DFT results

crystal	system	method	remark	total-energy difference, final state (relaxed slab, departed species at rest) minus initial state (undisturbed slab, free projectile) [eV]
bare (100) face of Si with tilted dimers in p(2×2) periodicity	one impact of a neutral 50 eV Ar atom, incident at 75° from the normal, on a line that passes 0.90 Å from Si at the top and 1.96 Å from Si 0.7 Å below the top, slab at 0 K	r²SCAN+rVV10 on r²SCAN geometries	not checked against measurements; one trajectory, not a mean; too near zero to tell its sign	-0.01